Simulation summary

Cs2CaCe2Se6 [C2/m] was studied in r²SCAN+rVV10 shifted to the HSE06 gap, where its calculated absorption onset energy minus bandgap equals 0.12 eV, its direct optical absorption onset E_onset at 10 μm⁻¹ equals 2.28 eV, its coefficient of direct absorption for 589 nm light equals 0.12 per μm and its ideal solar cell efficiency η (thickness L = 0.5 μm, direct absorption) equals 18.3 %.
beta-Cu2As2O7 was studied in r²SCAN+U, where its mean local plus induced spin moment per Cu atom equals 1 μB.
La2Sc2CSb2 [I4/mmm] was studied in r2SCAN, where its ρλ along the worst axis equals 29.8 ×10⁻¹⁶ Ω m² and its transport spin polarization Pt equals 10 %.
Sc3AsTe2 [C2/c] was studied in r2SCAN, where its ε2^inter(3 eV) equals 8.1 and its ε2^inter(5 eV) equals 9.5.
The Mössbauer hyperfine parameters of 99Ru in RuB [P6_3/mmc] was studied in r2SCAN, where its Ru IS vs. Ru metal equals -0.23 mm/s, its Ru quadrupole coupling constant equals -0.45 mm/s, its zz component of the Ru electric-field-gradient tensor in its principal axis system equals -5.81 ×10²¹ V/m² and its EFG asymmetry parameter η at the Ru site equals 0.00.
Within r²SCAN+rVV10, C14H12CdN6O2S2 [P2_1/c] is found to have a hole DOS effective mass of 12 m0, a Nv at room temperature of 1e+21 cm⁻³ and a splitting of the top two valence bands of 0.00 eV.
Sc2VRh5B2 [P4/mbm] was studied in r2SCAN, where its magnetic moment per atom equals 0.00 μ_B/atom.
Within r2SCAN, Rh2CrGa [I4/mmm] is found to have a maximum integrated spin magnetization within an atomic sphere of 2.77 μB.
W(PO4)F [C2/c] was studied in r²SCAN+U, where its energy offset ΔE to the next same-spin valence band equals 0.00 eV.
Within r2SCAN, Y3Mg3PdAg2 [P-62m] is found to have a hyperbolic bandwidth of 0.00 eV and an interband ε2 averaged over 800–2500 nm of 36.
Ca2Ag3Al4Sn [P-4m2] was studied in r2SCAN, where its electron occupation of the 5p subshell per tin atom equals 3.0 and its mean energy of the filled tin 5p states measured from the Fermi level equals -3.55 eV.
NdMg2Cu9 [P6_3/mmc] was studied in r2SCAN, where its electron occupation of the 5d subshell per neodymium atom equals 2.7, its mean energy of the filled neodymium 5d states measured from the Fermi level equals -2.81 eV, its electron occupation of the 3d subshell per copper atom equals 9.8 and its mean energy of the filled copper 3d states measured from the Fermi level equals -3.17 eV.